Simulation summary

Compound; Symmetry; Theory; Result
Tl2Ti2O7; C2/m; r²SCAN+D3(BJ)-ATM; static dielectric constant 17.0
Mg7In; Fm-3m; DFT-PBEsol; phonon-limited resistivity at 300 K 5.4 μΩ cm